Compound & Symmetry & Method & Remark & Energy of mixing from SnGe3Se8 and SnSi3Se8 in the C2 structure [meV/atom] \\
\hline
monoclinic SnSiGe$_{2}$Se$_{8}$ & No. 5 & DFT (LDA) & doubtful: it includes the strain energy of another functional's geometry & 0.778 \\